First-principles data

crystal; space group; case; functional; result
monoclinic C3H9ISn; No. 11; at 3 GPa; r²SCAN+D3(BJ); change in volume -20.81 %
orthorhombic InAl3AsSb3; No. 25; -; HSE06; calculated band gap 1.21 eV
trigonal Fe7Mn3; No. 156; -; MACE-MPA-0 (machine-learned potential); "elastic constant C44 63.47 GPa; Poisson's ratio (Hill average) 0.322; longitudinal speed of sound in a polycrystal 6.191 km/s; transverse speed of sound in a polycrystal 3.175 km/s; elastic Debye temperature 485.5 K"
LaFeSe3; Pnma; spins alternating (010) planes; r2SCAN; "density 6.023 g/cm³; mean distance to the nearest neighbour 2.631 Å"
rhombohedral Au2CuSn; No. 160; -; HSE06; formation energy -0.03 eV per atom
Ga3PAsSb; P3m1; -; PBEsol; "density 5.105 g/cm³; mean distance to the nearest neighbour 2.438 Å; lattice constant a 4.058 Å; lattice constant c 9.964 Å; mean distance from the Ga site to its 4 nearest neighbours 2.490 Å"
MnP-type molybdenum monoarsenide; No. 62; +1% biaxial strain in the (001) plane; CHGNet 0.3.0 (machine-learned potential); "energy relative to the unstrained cell 0.957 meV/atom; mean in-plane stress, positive in tension 0.914 GPa"
CaYB2Se6; R-3; -; SevenNet-0 (machine-learned potential); "elastic constant C44 12.38 GPa; Poisson's ratio (Hill average) 0.376; longitudinal speed of sound in a polycrystal 3.584 km/s; transverse speed of sound in a polycrystal 1.598 km/s; elastic Debye temperature 179.1 K"